{"formula": "vanadium(IV) sulfide", "case": "free-standing 2D crystal", "xc": "PBEsol", "a-axis lattice constant [angstrom]": 3.128, "average nearest-neighbor distance [angstrom]": 2.331, "geometric thickness (center to center of the outermost atoms) [angstrom]": 2.948}
{"formula": "As5Mn3NiSb3", "sg": "Pm", "xc": "r²SCAN", "remark": "not the ground state", "magnetic moment [μ_B/atom]": 0.5}
{"formula": "RuCoNiSi6", "sg": "P3m1", "xc": "PBE", "remark": "doubtful: it includes the strain energy of another functional's geometry", "formation energy [eV per atom]": -0.3}
{"formula": "Ag3In2Sn", "sg": "P4/mmm", "case": "+2.25% strain applied along the [100] axis", "xc": "MACE-MPA-0 (machine-learned potential)", "mean atomic volume [Å^3/atom]": 22}
{"formula": "Fe4C", "sg": "P-43m", "case": "on the lattice of Fe4N", "xc": "PBE", "remark": "doubtful", "N(E) within ~0.2 eV of E_F [states/eV per atom]": 0.982}
{"formula": "platinum", "xc": "PBEsol", "N(E) within ~0.2 eV of E_F [states/eV per atom]": 1.756, "avg. Fermi velocity v_F [10⁵ m/s]": 4.396, "VRH shear modulus G [GPa]": 66.43, "VRH-averaged elastic modulus E [GPa]": 185.3, "elastic tensor component C11 [GPa]": 363.9, "elastic tensor component C12 [GPa]": 257.3, "experiment": "shear modulus = 63 GPa, Young's modulus = 168 GPa (293 K), C11 = 346.7 GPa (fcc, 298 K), C12 = 250.7 GPa (single crystal, 300 K)"}
{"formula": "GaIn5N6", "sg": "P3m1", "xc": "LDA", "mean atomic volume [Å^3/atom]": 15}
{"formula": "β-magnesium diphosphate", "xc": "PBEsol", "hole conductivity effective mass (directional harmonic mean) [m0]": 2.180}